DFT results

| Formula | Space group | Method | Plasma frequency [eV] | Rms Fermi velocity [×10⁵ m/s] | Resistivity times mean free path [×10⁻¹⁶ Ω m²] | Lowest plasma frequency [eV] | Highest plasma frequency [eV] | Resistivity times mean free path along best axis [×10⁻¹⁶ Ω m²] |
|---|---|---|---|---|---|---|---|---|
| monoclinic CuRh6Zn | C2/m | DFT (r2SCAN) | 4.31 | 3.51 | 10.3 | 3.38 | 4.76 | 9.34 |
| orthorhombic AgMg3Pd | Cmcm | DFT (r2SCAN) | 7.27 | 10.6 | 10.2 | 7.00 | 7.41 | 9.77 |
| WPd6Ag | P4/mmm | DFT (r2SCAN) | 3.27 | 4.43 | 23.7 | 1.57 | 3.85 | 17.4 |
| orthorhombic Al2Au8Cu3 | Cmmm | DFT (r2SCAN) | 7.14 | 10.2 | 10.2 | 6.72 | 7.39 | 9.58 |